First-principles data

| Formula | System | Method | Remark | ¹³C Fermi contact term a [MHz] | Axial component b of the carbon-13 hyperfine tensor (A∥ = a + 2b) [MHz] |
|---|---|---|---|---|---|
| 4H-SiC | Cr_{Si} center, 4H polytype, charge -2, spin 2, on the quasi-cubic site of Si, about C3v symmetry, nucleus: C with 3 Si at 1.83 Å and 1 Cr at 2.05 Å, 2.05 Å from the atom with the most spin | r2SCAN on HSE06 geometries | in a test radical the isotropic part was over 25% off the all-electron value | -11.2 | -0.43 |